IrCo2Ni in P3m1, Li substituting for Ni, 25% Li / PBEsol / density of states within about 0.4 eV of the Fermi level: 1.085 states/eV per atom / spin polarisation near the Fermi level: -31.19 % / net spin moment of the cell: 16.54 μB / largest spin moment on one atom: 1.821 μB
(11-20) KO3Br surface in R3m, #160, 11.8 Å film / PBEsol / electron affinity: 2.51 eV
rhombohedral Sb in R-3m, #166, C(i)⁰, 32-atom cell / PBE / density of states within about 0.4 eV of the Fermi level: 0.307 states/eV per atom
tsumoite (BiTe), Se(Te) (site 3 of 3), 5.56% Se / PBE+D3(BJ) / lattice constant a: 4.408 Å / lattice constant c: 23.85 Å / mean distance from the doped site to its 6 nearest neighbours: 3.143 Å / change in volume per atom: -0.710 %
CuCl, (110)-cut slab, about 9 Å thick / WC / electron affinity: 4.07 eV
(11-20) ordered NaCl0.5Br0.5 surface in R-3m, #166, 4.0 Å film / PBE+D4 / calculated smallest direct gap: 4.214 eV
YScInN3 in Imm2 / r2SCAN / lattice constant a: 3.327 Å / lattice constant b: 4.728 Å / lattice constant c: 9.891 Å / density: 6.206 g/cm³ / mean distance to the nearest neighbour: 2.303 Å / shortest distance between two atoms: 2.275 Å
HgCdSTe in P2, #3, Bi(Te) (next to 2 Cd and 2 Hg), 1 in 6 / PBE (remark: doubtful) / net spin moment of the cell: 0.158 μB / largest spin moment on one atom: 0.031 μB
Al2GaInP3As in Cm, #8 / r2SCAN / volume: 22.2 Å³ per atom
MgZnGe4O10 in Amm2 / rigid-ion Morse (force field) / shear modulus (Hill average): 88.40 GPa / Young's modulus (Hill average): 229.0 GPa / highest zone-centre vibration of the computed cell: 934.0 cm⁻¹ / energy of mixing from MgGe2O5 and ZnGe2O5 in the Cmcm structure: 0.188 meV/atom / Poisson's ratio (Hill average): 0.295 / longitudinal speed of sound in a polycrystal: 7.618 km/s
L1₁-ordered CuPt / PBEsol (remark: doubtful) / density of states within about 0.2 eV of the Fermi level: 0.448 states/eV per atom
Sb4Se3STe2 in Pm, #6 / HSE06 (remark: doubtful: it includes the strain energy of another functional's geometry) / energy of mixing from Sb2Se2Te and Sb2S2Te in the R-3m structure: -1.314 meV/atom